DFT results

* Al2SbBi in P4mm: PBE+D3(BJ) volume per atom 26.6 Å³/atom